{"formula": "monoclinic HfO2", "case": "In-on-Hf substitution paired with an O monovacancy, on the O site with 3 Hf neighbours at a mean 2.08 Å, net spin 0 μB at charge +1 and 1 μB at charge 0", "xc": "HSE", "remark": "one charge is never the lowest (negative U); such values missed their lab check", "reorganisation energy λ for q = +1, starting at the q = 0 equilibrium geometry [eV]": 1.43, "Huang–Rhys factor in charge state +1, starting from the geometry of charge state 0": 54, "effective harmonic phonon energy of the q = +1 potential energy curve in the +1/0 configuration coordinate diagram [meV]": 22, "reorganisation energy λ for q = 0, starting at the q = +1 equilibrium geometry [eV]": 1.37, "Huang–Rhys factor in charge state 0, starting from the geometry of charge state +1": 52, "effective harmonic phonon energy of the q = 0 potential energy curve in the +1/0 configuration coordinate diagram [meV]": 22}